DFT results

CuHfRh2 in P4/mmm; DFT-HSE06; formation energy from the elements: -0.80 eV per atom
SrCaAuBi in F-43m; DFT (LDA); formation energy from the elements: -0.87 eV per atom